## amorphous InGaZnO4 of low density (5.24 g/cm³), In atom (neighbours O at 2.11, 2.14, 2.16, 2.17, 2.25 and 2.30 Å; nearest metal Zn at 3.06 Å; 2.96 Å from the defect) at interstitial H (charge 0; as H on metal; nearest metals Zn at 1.8 Å, In at 2.7 Å, In at 3.0 Å, Zn at 3.4 Å and Zn at 3.5 Å)
r2SCAN results
remark: a learned potential made the glass; this form is never the stable one in HSE06
N_s↑ − N_s↓ in the atom's PAW sphere: -0.001 electrons
spin-up minus spin-down p occupancy of the atom's PAW sphere: -0.002 electrons
d-orbital spin population in the atom's PAW sphere: -0.001 electrons